Calculations on polar orthorhombic (Pca21) Hf₀.₅Zr₀.₅O₂ with Lu on 6.25% of the cation sites and compensating vacancies on 1.56% of the O sites ((111) film at -2% biaxial strain, one quasi-random Hf15Zr15Lu2O63 cell, uniform polarization reversal through the tetragonal structure) with r²SCAN+rVV10 yield a volume per cation site (at the transition state) of 33.28 Å³ and a calculated band gap (at the transition state) of 4.2 eV.
With r²SCAN+rVV10, we obtain for polar orthorhombic (Pca21) ZrO2 with uncompensated vacancies on 1.56% of the O sites ((001) film at 0% biaxial strain, Zr32O63 cell, uniform polarization reversal through the tetragonal structure) a volume per cation site (at the transition state) of 33.97 Å³ and a calculated band gap (at the transition state) of 1.6 eV.
Calculations on polar orthorhombic (Pca21) ZrO2 with Ce on 6.25% of the cation sites ((111) film at +1% biaxial strain, one quasi-random Zr30Ce2O64 cell, lowest unconstrained path found for polarization reversal in 32 formula units) with r²SCAN+rVV10 yield a volume per cation site (at the transition state) of 34.65 Å³ and a calculated band gap (at the transition state) of 2.5 eV.
Calculations on non-polar orthorhombic (Pbcn) Hf0.5Zr0.5O2 with Sn on 6.25% of the cation sites (clamped to the polar phase's (111) plane at +2% biaxial strain, in its own lowest orientation, one quasi-random Hf15Zr15Sn2O64 cell) with r²SCAN+rVV10 yield a volume per cation site of 35.99 Å³ and a mean in-plane stress (positive if tensile) of 2.1 GPa.
Calculations on sphalerite-structure GaN:(Zn,Ge) with 4.17 at.% Zn and 4.17 at.% Ge relative to all cations (stress-free, one quasi-random Ga44Zn2Ge2N48 cell) with r²SCAN+rVV10 yield a volume per cation site of 22.64 Å³.
With r²SCAN+rVV10, we obtain for antipolar orthorhombic (Pbca) HfO2 with La on 12.5% of the cation sites and compensating vacancies on 3.12% of the O sites, with the dopants clustered on neighbouring sites (stress-free, Hf28La4O62 cell) a volume per cation site of 34.35 Å³.
Calculations on wurtzite GaN with Mg on 16.7% of the cation sites and Ge on 16.7% of the cation sites (stress-free, one quasi-random Ga32Mg8Ge8N48 cell, uniform polarization reversal through the layered hexagonal structure) with r²SCAN+rVV10 yield a volume per cation site (at the transition state) of 22.12 Å³, a c/a ratio (at the transition state) of 1.367 and a calculated band gap (at the transition state) of 1.4 eV.
With r²SCAN+rVV10, we obtain for polar orthorhombic (Pca21) Hf₀.₅Zr₀.₅O₂ with Ba on 3.12% of the cation sites and compensating vacancies on 1.56% of the O sites ((111) film at 0% biaxial strain, one quasi-random Zr16Hf15BaO63 cell, uniform polarization reversal through the tetragonal structure) a volume per cation site (at the transition state) of 33.88 Å³ and a calculated band gap (at the transition state) of 4.2 eV.
With r²SCAN+rVV10, we obtain for rock-salt ZnS doped with 41.7 at.% Cd (cation basis) (stress-free, one quasi-random Zn28Cd20S48 cell) a volume per cation site of 37.35 Å³.
Calculations on polar orthorhombic HfO₂ (space group Pca2_1) with 3.12% of the cations replaced by Al and 3.12% by V (stress-free, one quasi-random Hf30AlVO64 cell, uniform polarization reversal through the tetragonal structure) with r²SCAN+rVV10 (remark: the tetragonal structure is distorted) yield a volume per cation site (at the transition state) of 33.20 Å³ and a calculated band gap (at the transition state) of 2.5 eV.
With r²SCAN+rVV10, we obtain for polar orthorhombic (Pca21) HfO2 with Sr on 6.25% of the cation sites and compensating vacancies on 3.12% of the O sites ((111) film at 0% biaxial strain, one quasi-random Hf30Sr2O62 cell, uniform polarization reversal with oxygen crossing the cation planes, through Pbcm) a volume per cation site (at the transition state) of 33.28 Å³ and a calculated band gap (at the transition state) of 4.0 eV.
Calculations on antipolar orthorhombic (Pbca) Hf0.5Zr0.5O2 with Ba on 6.25% of the cation sites and W on 6.25% of the cation sites (stress-free, one quasi-random Hf14Zr14Ba2W2O64 cell) with r²SCAN+rVV10 yield a volume per cation site of 34.10 Å³.